{"compound": "RbNiAsF6", "space_group": "P3", "method": "DFT-PBEsol", "incompressibility [GPa]": 29}
{"compound": "orthorhombic Nb5Mn", "space_group": "Cmmm", "method": "hybrid DFT (HSE06)", "electronic density of states near the Fermi level (within about 0.2 eV) [states/eV per atom]": 0.773}
{"compound": "tetragonal TaCo2Ni", "space_group": "P4/mmm", "method": "r2SCAN+rVV10", "formation energy per atom [eV per atom]": -0.20}
{"compound": "orthorhombic Ti2In", "space_group": "Cmcm", "system": "-2.25% biaxial strain in the (001) plane", "method": "r2SCAN+SOC", "cell volume per atom [Å³ per atom]": 17.8}
{"compound": "Ba2IrCu", "space_group": "R3m", "method": "DFT (LDA)", "electronic density of states near the Fermi level (within about 0.2 eV) [states/eV per atom]": 0.520, "mean magnitude of the group velocity on the Fermi surface [10⁵ m/s]": 2.830}
{"compound": "trigonal ScSnIO6", "space_group": "P312", "system": "-1.2% biaxial strain in the (0001) plane", "method": "DFT (r2SCAN)", "relative change in the (0001) interplanar spacing [%]": 1.387}
{"compound": "trigonal NiAu2AgIn", "space_group": "P3m1", "method": "TM", "computed E_gap [eV]": 0.00}
{"compound": "Ti6O", "space_group": "P-31m", "system": "+2% uniaxial strain along [11-20], other dimensions held", "method": "HISS", "electronic density of states near the Fermi level (within about 0.2 eV) [states/eV per atom]": 0.449, "total energy per atom referenced to zero strain [meV/atom]": 5.182, "stress along the uniaxial loading direction (positive for tension) [GPa]": 5.380}
{"compound": "AgCNS", "space_group": "R3m", "system": "+1% uniaxial strain along [1-100]", "method": "DFT (LDA)", "total energy per atom referenced to zero strain [meV/atom]": 0.047, "stress along the uniaxial loading direction (positive for tension) [GPa]": 0.116}
{"compound": "tetragonal KTaAs2", "space_group": "I-42d", "system": "+1.6% biaxial strain in the (001) plane", "method": "hybrid DFT (HSE06)", "relative change in the (001) interplanar spacing [%]": -2.477}
{"compound": "tetragonal Li2CdSiSe4", "space_group": "I-4", "method": "r2SCAN+D3(BJ)", "cell volume per atom [Å³ per atom]": 23.7}
{"compound": "orthorhombic Nb3Al5", "space_group": "Pmmm", "method": "DFT-PBEsol", "cell volume per atom [Å³ per atom]": 16.1}